DFT results

Mg2TiSiO6 (R3, #146) was studied in mBJ (remark: doubtful), where its effective mass of electrons equals 3.66 m_e.